First-principles data

Ba11Sr4AgO16 (I4/mmm); r²SCAN0; theoretical density 5.90 g/cc; formation energy ΔEcp relative to the most competing phases 85 meV/atom
NiAs-type NiPb; r²SCAN; theoretical density 11.83 g/cc; formation energy ΔEcp relative to the most competing phases 72 meV/atom; E_coh per atom 3.66 eV atom⁻¹; density of states at the Fermi level 0.52 per eV per atom
Rh6Sn4B (P6_3/mmc); r²SCAN; theoretical density 9.74 g/cc; formation energy ΔEcp relative to the most competing phases -37 meV/atom; E_coh per atom 5.19 eV atom⁻¹; density of states at the Fermi level 0.22 per eV per atom
CuZn3 (P3m1); r²SCAN; theoretical density 8.16 g/cc; formation energy ΔEcp relative to the most competing phases 33 meV/atom; E_coh per atom 2.13 eV atom⁻¹; density of states at the Fermi level 0.23 per eV per atom
ZnInAsSe (Pmn21); r²SCAN+rVV10; theoretical density 5.49 g/cc; formation energy ΔEcp relative to the most competing phases 32 meV/atom; E_coh per atom 3.09 eV atom⁻¹
Ag8In3 (C2/m); r²SCAN; theoretical density 9.86 g/cc; formation energy ΔEcp relative to the most competing phases 9 meV/atom; E_coh per atom 2.79 eV atom⁻¹; density of states at the Fermi level 0.27 per eV per atom
MnPd3Cu4 (Immm); r²SCAN; theoretical density 9.87 g/cc; formation energy ΔEcp relative to the most competing phases 15 meV/atom; E_coh per atom 4.11 eV atom⁻¹; density of states at the Fermi level 0.27 per eV per atom
jadeite (NaAlSi2O6); r²SCAN+rVV10; theoretical density 3.37 g/cc; formation energy ΔEcp relative to the most competing phases -31 meV/atom; E_coh per atom 6.20 eV atom⁻¹; vs expt.: density 3.33 g/cm³ (jadeite, polycrystal, natural jade)
TaMn3Ni12 (Im-3m); r²SCAN; theoretical density 9.55 g/cc; formation energy ΔEcp relative to the most competing phases 12 meV/atom; E_coh per atom 4.82 eV atom⁻¹; density of states at the Fermi level 0.65 per eV per atom
Sr3AlO (Pm-3m); r²SCAN; theoretical density 3.67 g/cc; formation energy ΔEcp relative to the most competing phases 20 meV/atom; E_coh per atom 3.64 eV atom⁻¹; density of states at the Fermi level 0.38 per eV per atom
Mn2TiSe6 (P-3m1); r²SCAN+rVV10; theoretical density 5.45 g/cc; formation energy ΔEcp relative to the most competing phases 3 meV/atom; E_coh per atom 4.01 eV atom⁻¹; density of states at the Fermi level 0.28 per eV per atom
KPdSn2 (Cmcm); r²SCAN; theoretical density 5.80 g/cc; formation energy ΔEcp relative to the most competing phases 22 meV/atom; E_coh per atom 3.28 eV atom⁻¹; density of states at the Fermi level 0.36 per eV per atom
Ca2CdBi2 (Cmc2_1); r²SCAN+rVV10; theoretical density 6.60 g/cc; formation energy ΔEcp relative to the most competing phases -8 meV/atom; E_coh per atom 2.98 eV atom⁻¹
wurtzite aluminium nitride (P6_3mc); r²SCAN+rVV10; theoretical density 3.28 g/cc; formation energy ΔEcp relative to the most competing phases -1654 meV/atom; E_coh per atom 5.95 eV atom⁻¹; vs expt.: density 3.26 g/cm³ (hexagonal, theoretical), cohesive energy 5.76 eV per atom (heats of formation)
lanthanum copper oxyselenide (LaCuOSe) (P4/nmm); r²SCAN; theoretical density 6.82 g/cc; formation energy ΔEcp relative to the most competing phases -42 meV/atom; E_coh per atom 5.52 eV atom⁻¹
Cu3HfTe4 (P-43m); r²SCAN; theoretical density 6.85 g/cc; formation energy ΔEcp relative to the most competing phases 39 meV/atom; E_coh per atom 3.79 eV atom⁻¹; density of states at the Fermi level 0.77 per eV per atom
BaLa3Te4 (Cmmm); r²SCAN+rVV10; theoretical density 6.21 g/cc; formation energy ΔEcp relative to the most competing phases 33 meV/atom; E_coh per atom 4.99 eV atom⁻¹; density of states at the Fermi level 0.58 per eV per atom
Zr7W(P2O7)8 (P-1); PBE0; theoretical density 3.08 g/cc; formation energy ΔEcp relative to the most competing phases 8 meV/atom
La2Ir3Ge5 (Ibam); r²SCAN; theoretical density 10.67 g/cc; formation energy ΔEcp relative to the most competing phases -11 meV/atom; E_coh per atom 5.70 eV atom⁻¹; density of states at the Fermi level 0.36 per eV per atom
FePd5 (Cmmm); r²SCAN; theoretical density 11.15 g/cc; formation energy ΔEcp relative to the most competing phases -4 meV/atom; E_coh per atom 4.32 eV atom⁻¹; density of states at the Fermi level 0.69 per eV per atom
Mg16RhSn15O48 (R3); r²SCANh; theoretical density 5.67 g/cc; formation energy ΔEcp relative to the most competing phases 19 meV/atom
Sr3Sc4O9 (R3); r²SCAN; theoretical density 4.45 g/cc; formation energy ΔEcp relative to the most competing phases 39 meV/atom; E_coh per atom 6.47 eV atom⁻¹
Li10Zn4O9 (P4_2/nmc); r²SCAN; theoretical density 3.65 g/cc; formation energy ΔEcp relative to the most competing phases -5 meV/atom; E_coh per atom 3.94 eV atom⁻¹
NaTc3Sb2 (C2/m); r²SCAN; theoretical density 7.32 g/cc; formation energy ΔEcp relative to the most competing phases -11 meV/atom; E_coh per atom 4.34 eV atom⁻¹; density of states at the Fermi level 0.54 per eV per atom
AgMnBr4 (P21/c); r²SCAN+rVV10; theoretical density 5.02 g/cc; formation energy ΔEcp relative to the most competing phases 21 meV/atom; E_coh per atom 2.85 eV atom⁻¹
CsMo3O9 (C2/m); r²SCAN; theoretical density 4.65 g/cc; formation energy ΔEcp relative to the most competing phases 17 meV/atom; E_coh per atom 5.49 eV atom⁻¹
AgRhTe4 (P2_1/c); r²SCAN; theoretical density 7.81 g/cc; formation energy ΔEcp relative to the most competing phases 5 meV/atom; E_coh per atom 3.16 eV atom⁻¹; density of states at the Fermi level 0.34 per eV per atom
Gd3Pd4Si4 (Immm); r²SCAN+rVV10; theoretical density 8.51 g/cc; formation energy ΔEcp relative to the most competing phases 41 meV/atom; E_coh per atom 5.48 eV atom⁻¹; density of states at the Fermi level 0.55 per eV per atom
Zr5Sb4 (P6_3/mcm); r²SCAN; theoretical density 7.82 g/cc; formation energy ΔEcp relative to the most competing phases 49 meV/atom; E_coh per atom 5.07 eV atom⁻¹; density of states at the Fermi level 0.70 per eV per atom
Hg7Cd24NbTe32 (Cm); r²SCAN+rVV10; theoretical density 6.20 g/cc; formation energy ΔEcp relative to the most competing phases 44 meV/atom; E_coh per atom 2.34 eV atom⁻¹; density of states at the Fermi level 0.04 per eV per atom
CeNiIn (P-62m); r²SCAN; theoretical density 8.23 g/cc; formation energy ΔEcp relative to the most competing phases -3 meV/atom; E_coh per atom 4.16 eV atom⁻¹; density of states at the Fermi level 1.23 per eV per atom
2H-SnS2 (P-3m1); r²SCAN+rVV10; theoretical density 4.39 g/cc; formation energy ΔEcp relative to the most competing phases -86 meV/atom; E_coh per atom 3.73 eV atom⁻¹; vs expt.: density 4.5 g/cm³ (hexagonal), cohesive energy 3.49 eV per atom (heats of formation)